Computed values

Q: What does harmonic transition-state theory on r²SCAN+rVV10//rev-vdW-DF2 give for CH2CHCHCH(a) → CHCHCHCH(a) + H(a) on the Si-terminated (111) face of TiSi2, Strukturbericht C54 (remark: the same calculation in rev-vdW-DF2 missed its lab check on barriers; the surface itself rearranges)?
A: The log10 k_fwd (s⁻¹) at 200 °C is 2.9, the log10 k_fwd (s⁻¹) at 300 °C is 4.7, the log10 k_fwd (s⁻¹) at 400 °C is 6.0 and the log10 of the reverse rate coefficient in s⁻¹ per surface site at 300 °C, for unit coverages of the reacting species is 5.1.